Formula; Case; Functional; Remark; Result
surface reaction C2H5_ads → CH3_ads + CH2_ads over W(110); -; rev-vdW-DF2; this method missed its lab check; activation barrier from the adsorbed reactant 1.15 eV
trimethylgallium adsorbed on clean AlN(10-10); adsorbed as the whole molecule, 1.08 per square nanometre; rev-vdW-DF2//r2SCAN+rVV10; "not checked against measurements; partly dissociated, with a bond stretched by over 18%; at best metastable, as a reacted form is lower in r2SCAN+rVV10"; adsorption energy (negative if bound) -1.82 eV
Σ13 (111) twist grain boundary in fcc Al; -; r2SCAN + Landauer transport; this method missed its lab check; "specific resistance 0.297 fΩ m²; mean electron reflection probability 29.3 %; Landauer conductance per area 0.9877 ×10¹⁵ S/m²"
H2 adsorbed on Mo(110) precovered with 1.7 (Cp) per nm²; 1.75 nm² cell; rev-vdW-DF2; -; "net Bader charge on the adsorbate -0.22 e; work function change on adsorption -0.05 eV; highest harmonic wavenumber of the adsorbate 2191 cm-1"